According to r2SCAN meta-GGA, melilite-type Ca2BeSi2O7 has a mean Bader charge (Ca) of 1.64 e, a mean Bader charge (Be) of 1.77 e, a mean Bader charge (Si) of 3.30 e and a mean Bader charge (O) of -1.67 e.
According to r2SCAN meta-GGA, HfZn2Ge (P4/mmm) has a plasma frequency of 6.58 eV, a rms Fermi velocity of 8.94 ×10⁵ m/s, a resistivity times mean free path of 11.0 ×10⁻¹⁶ Ω m², a lowest plasma frequency of 6.17 eV, a highest plasma frequency of 6.77 eV and a resistivity times mean free path along best axis of 10.4 ×10⁻¹⁶ Ω m².
According to r2SCAN meta-GGA, Ba3Pt7Sn2 (R-3m) has a mean Bader charge (Ba) of 1.28 e, a mean Bader charge (Pt) of -0.75 e and a mean Bader charge (Sn) of 0.72 e.
According to r2SCAN meta-GGA, ScZr12Zn3 (P4/mmm) has an electrons per atom (filled shells, Sc 3d) of 1.8, a band centre from the Fermi level (filled shells, Sc 3d) of -1.20 eV, an electrons per atom (filled shells, Zr 4d) of 3.3, a band centre from the Fermi level (filled shells, Zr 4d) of -1.31 eV, an electrons per atom (filled shells, Zn 3d) of 9.9 and a band centre from the Fermi level (filled shells, Zn 3d) of -6.77 eV.
At the r2SCAN+U level, AcUHfO6 (P-31c) shows a site moments (U) of 0.90 μB.
According to r2SCAN meta-GGA, GdAuSe2 (P-42_1m) has a distance to the next valence band of its spin of 0.00 eV.
According to r2SCAN meta-GGA, Y2Pt4Al3Ge (P-4m2) has a plasma frequency of 3.84 eV, a rms Fermi velocity of 5.77 ×10⁵ m/s, a resistivity times mean free path of 19.6 ×10⁻¹⁶ Ω m², a lowest plasma frequency of 2.14 eV, a highest plasma frequency of 4.45 eV and a resistivity times mean free path along best axis of 14.4 ×10⁻¹⁶ Ω m².
According to r2SCAN meta-GGA, Sr11Ru10O33 (P-1) has an electron effective mass of 3.70 m_e.
According to r2SCAN meta-GGA, Ni3Ir2Ga3 (Cmmm) has a bulk modulus of 216 GPa.
At the r2SCAN meta-GGA level, CaAgZn2Al2 (P-3m1) shows a states at the Fermi level per eV per atom of its element (Ca 3d) of 0.51, a states at the Fermi level per eV per atom of its element (Ag 4d) of 0.050, a states at the Fermi level per eV per atom of its element (Zn 3d) of 0.010 and a states at the Fermi level per eV per atom of its element (Al 3p) of 0.40.
At the r2SCAN meta-GGA level, GaV4Te4Se4 (F-43m) shows a Curie temperature of 143 K, a mean field temperature of 689 K, a Curie Weiss temperature of 689 K, a magnon bandwidth of 386 meV, a spin wave stiffness of 179 meV Å² and an exchange stiffness of 1.2 pJ/m.
According to r2SCAN+rVV10, K4Np3S8 (R-3m) has a band centre from the valence band top (filled shells, S 3p) of -1.81 eV.
At the r2SCAN meta-GGA level, Cu7Ag (C2/m) shows a plasma frequency of 8.46 eV, a rms Fermi velocity of 10.9 ×10⁵ m/s, a resistivity times mean free path of 7.68 ×10⁻¹⁶ Ω m², a lowest plasma frequency of 8.15 eV, a highest plasma frequency of 8.72 eV and a resistivity times mean free path along best axis of 7.25 ×10⁻¹⁶ Ω m².
According to r2SCAN meta-GGA, Ag2O3 (Fdd2) has a bulk over shear modulus of 2.44, a longitudinal sound speed of 4.57 km/s, a transverse sound speed of 2.35 km/s, a mean sound speed of 2.64 km/s, a Debye temperature of 338 K and a minimum lattice thermal conductivity of 0.96 W/(m K).
According to r2SCAN meta-GGA, Sr3Pt4In2 (C2/m) (remark: metallic, and in good metals electrons carry most of the heat) has a bulk over shear modulus of 2.76, a longitudinal sound speed of 3.39 km/s, a transverse sound speed of 1.67 km/s, a mean sound speed of 1.88 km/s, a Debye temperature of 192 K and a minimum lattice thermal conductivity of 0.44 W/(m K).
At the r2SCAN meta-GGA level, Ag4Sn (I4/m) shows an interband ε2 (0.5 eV) of 51, an interband ε2 (0.75 eV) of 37, an interband ε2 (1 eV) of 34, an interband ε2 (1.25 eV) of 28, an interband ε2 (1.5 eV) of 23 and an interband ε2 (2 eV) of 15.